Computed values

formula; space group; case; theory; volume change on transformation to the chalcopyrite structure [%]; DFT bandgap difference (chalcopyrite minus original structure) [eV]
Be2NH; R-3m; type: chalcopyrite; a second structure type; 9.2; -0.10